Calculated properties

Q: What does PBEsol give for CrTi2MoN4 [R3m]?
A: The density of states within about 0.2 eV of the Fermi level is 0.510 states/eV per atom, the spin polarisation near the Fermi level is 12.07 % and the largest spin moment on one atom is 2.240 μB.

Task: estimate the PBEsol result for Ta4N5 [I4/m] (-1.5% uniaxial deformation along [100]).
Answer: density of states within about 0.2 eV of the Fermi level 0.169 states/eV per atom, energy relative to the unstrained cell 4.365 meV/atom and uniaxial stress, positive in tension -8.370 GPa

Task: estimate the LDA result for CrNi5C2N2 [Cm] (at 6 GPa).
Answer: density of states within about 0.2 eV of the Fermi level 0.581 states/eV per atom

Q: What does r2SCAN+rVV10 give for TaPd5Zn4 [P4/mmm]?
A: The density of states within about 0.2 eV of the Fermi level is 0.313 states/eV per atom.